First-principles data

Task: estimate the PBEsol + a Boltzmann size-effect model result for cubic Laves phase Al2Lu (orientation-averaged, single crystal, diffuse surface scattering (p = 0)) (remark: not checked against measurements; its bulk resistivity comes from a calculation that missed its lab check).
Answer: 295 K resistivity of a 5 nm-thick film 38.9 μΩ-cm, 295 K resistivity of a 10 nm-thick film 31.5 μΩ-cm, 295 K resistivity of a 20 nm-thick film 27.7 μΩ-cm and 295 K resistivity of a 50 nm-thick film 25.6 μΩ-cm

Task: estimate the r2SCAN + a Boltzmann size-effect model result for Li2AuIn (No. 216) ((001)-oriented single crystal, current direction [110], completely diffuse boundary scattering at the surfaces) (remark: not checked against measurements; its bulk resistivity comes from a calculation that missed its lab check).
Answer: 295 K resistivity of a 5 nm-thick film 19.0 μΩ-cm, 295 K resistivity of a 10 nm-thick film 14.1 μΩ-cm and 295 K resistivity of a 20 nm-thick film 11.4 μΩ-cm

Task: estimate the r2SCAN + a Boltzmann size-effect model result for hexagonal ReB2 ((10-11)-oriented single crystal, current direction [-12-10], completely diffuse boundary scattering at the surfaces) (remark: not checked against measurements; its bulk resistivity comes from a calculation that missed its lab check).
Answer: 295 K resistivity of a 5 nm-thick film 30.8 μΩ-cm, 295 K resistivity of a 10 nm-thick film 21.8 μΩ-cm and 295 K resistivity of a 20 nm-thick film 17.0 μΩ-cm

Task: estimate the r2SCAN + a Boltzmann size-effect model result for CrB-type ScSi (Cmcm) ((010) top surface, current in that plane and perpendicular to [001], single crystal with fully diffuse surfaces) (remark: not checked against measurements; its bulk resistivity comes from a calculation that missed its lab check).
Answer: 295 K resistivity of a 5 nm-thick film 80.4 μΩ-cm, 295 K resistivity of a 10 nm-thick film 65.4 μΩ-cm and 295 K resistivity of a 20 nm-thick film 56.9 μΩ-cm

Task: estimate the r2SCAN + a Boltzmann size-effect model result for ScGe2 (No. 63) (monocrystalline with (110) top facet, current flow in the plane of that facet and normal to [001], zero surface specularity) (remark: not checked against measurements; its bulk resistivity comes from a calculation that missed its lab check).
Answer: 295 K resistivity of a 5 nm-thick film 50.0 μΩ-cm, 295 K resistivity of a 10 nm-thick film 40.0 μΩ-cm and 295 K resistivity of a 20 nm-thick film 35.0 μΩ-cm

Q: What does r2SCAN + a Boltzmann size-effect model give for Mg2Ni3Si Laves phase ((11-20)-oriented single crystal, current direction [1-10-1], completely diffuse boundary scattering at the surfaces) (remark: not checked against measurements; its bulk resistivity comes from a calculation that missed its lab check)?
A: The 295 K resistivity of a 5 nm-thick film is 21.0 μΩ-cm, the 295 K resistivity of a 10 nm-thick film is 17.3 μΩ-cm and the 295 K resistivity of a 20 nm-thick film is 15.1 μΩ-cm.

Q: What does r2SCAN + a Boltzmann size-effect model give for AuCu3-type ScGa3 (monocrystalline with (111) top facet, current flow in the plane of that facet and normal to [10-1], zero surface specularity) (remark: not checked against measurements; its bulk resistivity comes from a calculation that missed its lab check)?
A: The 295 K resistivity of a 5 nm-thick film is 20.1 μΩ-cm, the 295 K resistivity of a 10 nm-thick film is 16.4 μΩ-cm and the 295 K resistivity of a 20 nm-thick film is 14.4 μΩ-cm.

Q: What does r2SCAN + a Boltzmann size-effect model give for MgAu2Ga (P63/mmc) ((10-10) top surface, current along [-12-10], single crystal with fully diffuse surfaces) (remark: not checked against measurements; its bulk resistivity comes from a calculation that missed its lab check)?
A: The 295 K resistivity of a 5 nm-thick film is 21.0 μΩ-cm, the 295 K resistivity of a 10 nm-thick film is 13.9 μΩ-cm and the 295 K resistivity of a 20 nm-thick film is 10.1 μΩ-cm.